Computed values

compound  case  functional  remark  result
aqueous cleavage of the Ti-N bond of Ti(NH2)3-NHTi(NH2)3 (a cluster model of a nitrogen-rich nitride of Ti) by HCl  extra explicit H2O: 3, etchant: 1 mol/L, preassociated, pathway: direct, no adduct  r2SCAN-D4/SMD//B3LYP-D4  this method missed its lab check; includes the metal's uptake of water; the metal may hold too few waters; forms with a further bridge, which can be much lower, were left out  G(reactant complex) − G(separated reactants) at 25 °C -280.5 kJ/mol; Gibbs energy at 25 °C of the activated complex (forming Ti···Cl, breaking Ti···N) minus that of the isolated reactants -228.2 kJ/mol; product-complex free energy at 25 °C, referenced to the free reactants -271.3 kJ/mol
wet-chemical oxidation of the Ge-H bond in GeH(GeH3)2-H (cluster model for Ge) with an aqueous H2O2 solution  no further explicit waters, etchant at 1 mol/L, one-step oxidation  ωB97M-V/SMD//B3LYP-D4  this method missed its lab check  G(reactant complex) − G(separated reactants) at 25 °C 23.2 kJ/mol; product-complex free energy at 25 °C, referenced to the free reactants -341.1 kJ/mol
the aqueous cleavage of the Sn-O bond of Sn(OH)3-OGa(OH)2(H2O) (a cluster model of an oxide of In, Ga, Zn or Sn, such as IGZO or ITO) by F⁻  3 further explicit waters, etchant at 1 mol/L, a path on which the metal first binds the new group  LC-ωPBE-D3(BJ)/SMD//B3LYP-D4  this method missed its lab check; includes the metal's uptake of water; the metal may hold too few waters; forms with a further bridge, which can be much lower, were left out  G(reactant complex) − G(separated reactants) at 25 °C -57.3 kJ/mol; ΔG at 25 °C from the separated reactants to the first transition state (Sn–F bond formation with hydrogen transfer) -20.8 kJ/mol; G(intermediate) − G(separated reactants) at 25 °C (bond intact, new non-aqua ligand on the metal) -74.5 kJ/mol; Gibbs free energy of TS2 (Sn–O bond cleavage) relative to the separated reactants at 25 °C -27.3 kJ/mol; product-complex free energy at 25 °C, referenced to the free reactants -59.9 kJ/mol
Si–Si oxidation by HO2⁻(aq) in silicon modeled as the Si(OH)F2-SiH3 cluster  1 M etchant, +3 explicit H2O, multi-step oxidation  r2SCAN-D4/SMD//B3LYP-D4  this method missed its lab check  G(reactant complex) − G(separated reactants) at 25 °C -32.5 kJ/mol; ΔG(separated reactants → TS1) for Si-O formation with 2 H transfers at 25 °C -5.3 kJ/mol; relative Gibbs energy of the intermediate adduct (25 °C, separated reactants taken as zero) -43.2 kJ/mol; relative Gibbs energy of TS2 at 25 °C (forming Si-O, breaking Si-Si and O-O, transferring H, separated reactants = 0) -47.2 kJ/mol; product-complex free energy at 25 °C, referenced to the free reactants -578.5 kJ/mol
aqueous cleavage of the As-O bond of As(OH)2-OAs(OH)2 (a cluster model of the native oxide of a III-V compound of As) by H2O2 (keeping its O-O bond)  3 additional explicit water molecules, 1 M etchant, direct pathway without adduct formation  ωB97M-V/C-PCM//B3LYP-D4  this method missed its lab check  G(reactant complex) − G(separated reactants) at 25 °C 14.6 kJ/mol; Gibbs energy of the transition state relative to the separated reactants (As-O forms, As-O breaks and H transfer, 25 °C) 85.7 kJ/mol; product-complex free energy at 25 °C, referenced to the free reactants 26.9 kJ/mol
the aqueous cleavage of the Si-N bond of Si(OH)F2-NHSiH3 (a cluster model of silicon nitride) by HF  3 further explicit waters, etchant at 1 mol/L, associative path  r2SCAN-D4/SMD//B3LYP-D4  this method missed its lab check  G(reactant complex) − G(separated reactants) at 25 °C 14.5 kJ/mol; ΔG(separated reactants → TS1) for Si-F formation with 2 H transfers at 25 °C 27.8 kJ/mol; Gibbs free energy at 25 °C of adduct intermediate Int1 referenced to the infinitely separated reactants 2.0 kJ/mol; relative free energy of the second transition structure (H transfer) at 25 °C, with the sum of the isolated reactants set to zero 3.2 kJ/mol; Gibbs energy ΔG of the 2nd intermediate (addition complex) relative to the infinitely separated reactants at 25 °C -20.2 kJ/mol; product-complex free energy at 25 °C, referenced to the free reactants -49.2 kJ/mol
breaking of the Al-O bond by HBr(aq) in aluminum silicate modeled as the cluster Al(OH)2(H2O)-OSi(OH)3  microsolvated by 3 additional H2O, c(preassociated etchant) = 1 mol/L, entering ligand first adds to the metal center  ωB97M-V/C-PCM//B3LYP-D4  this method missed its lab check; includes the metal's uptake of water; the metal may hold too few waters; forms with a further bridge, which can be much lower, were left out  G(reactant complex) − G(separated reactants) at 25 °C -34.9 kJ/mol; ΔG(separated reactants → TS1) for Al-Br formation with 3 H transfers at 25 °C 1.1 kJ/mol; G(intermediate) − G(separated reactants) at 25 °C (bond intact, new non-aqua ligand on the metal) 2.3 kJ/mol; Gibbs free energy of TS2 (Al–O bond cleavage) relative to the separated reactants at 25 °C 15.7 kJ/mol; product-complex free energy at 25 °C, referenced to the free reactants 3.6 kJ/mol
breaking of the Ge-Si bond in a cluster model of SiGe, Ge(GeH3)2(OH)-SiH3, on reaction with F⁻ in the aqueous phase  3 additional explicit water molecules, 1 M etchant, direct pathway without adduct formation  r2SCAN-D4/SMD//B3LYP-D4  this method missed its lab check  G(reactant complex) − G(separated reactants) at 25 °C 21.5 kJ/mol; Gibbs free energy of the intermediate (bond cleaved, new group on the central atom) relative to the separated reactants at 25 °C 131.0 kJ/mol; relative free energy of the second transition structure (H transfer) at 25 °C, with the sum of the isolated reactants set to zero 126.1 kJ/mol; product-complex free energy at 25 °C, referenced to the free reactants 38.1 kJ/mol